Simulation summary

amorphous SiO₂ with 4.1×10¹⁴ OH/cm², reaction O-[C4H12NSi]* + MoCp2H2 → O-MoH(C5H5)2* + [C4H12NSi]H (MoCp2H2 = bis(cyclopentadienyl)dihydridomolybdenum) at a full inhibitor layer of bis(dimethylamino)dimethylsilane (bound by SiMe2(NMe2)2 + H* → SiC4H12N* + C2H7N; 2.1 per nm²), less one molecule per cell,, 1.45 nm² periodic slab, gas held at 10 Pa by transition-state theory on optB88-vdW//r²SCAN+rVV10 (remark: not checked against measurements; an unconfirmed saddle; one patch of a glass that a learned potential made; the reference layer relaxed to a lower form; the slab has a lower form; with estimated vibrations) -> log10(net TOF / s⁻¹) at 150 °C, without competing reactions -22.5, log10(net TOF / s⁻¹) at 250 °C, without competing reactions -18.3, log10(net TOF / s⁻¹) at 350 °C, without competing reactions -15.4